First-principles data

monoclinic Mo4TiV (space group C2/m, no. 12) | r2SCAN | C11 362 GPa | C12 136 GPa | C13 156 GPa | C22 412 GPa | C23 134 GPa | C33 389 GPa
MgZr2Ti (space group P4/mmm) | r2SCAN | nearest-neighbour Zr–Ti distance 3.00 Å | closest Mg–Mg contact distance 3.04 Å
Y6Mg23Ga (space group Fm-3m) | r2SCAN | R(450 nm) 70 % | R(550 nm) 68 % | R(633 nm) 65 % | R(650 nm) 64 %
Y2Ni2Ge (space group C2/c) | r2SCAN | maximum ρλ over the transport axes 29.7 ×10⁻¹⁶ Ω m²
orthorhombic BeGeN2 (space group Pna21, no. 33) | r2SCAN | bulk modulus divided by modulus of rigidity 1.32 | longitudinal elastic wave velocity (vl) 9.19 km/s | S-wave velocity VS 5.64 km/s | Debye velocity 6.22 km/s | Debye characteristic temperature 885 K | minimum phonon thermal conductivity 2.6 W m⁻¹ K⁻¹
orthorhombic SiZnZr2 (space group Amm2, no. 38) | r2SCAN | Zr 4d projected DOS at the Fermi level (states/eV per Zr atom) 0.97 | Zn 3d projected DOS at the Fermi level (states/eV per Zn atom) 0.026 | Si 3p projected DOS at the Fermi level (states/eV per Si atom) 0.056
Sc5PtCu2 (space group I4/mcm) | r2SCAN | average Bader volume per Sc atom 13.0 Å3 | average Bader volume per Pt atom 40.1 Å3 | average Bader volume per Cu atom 25.2 Å3
orthorhombic Al7Ga2Y3 (space group Cmmm, no. 65) | r2SCAN | wavelength of the dip in R(λ) 580 nm | reflectance at the dip 56 %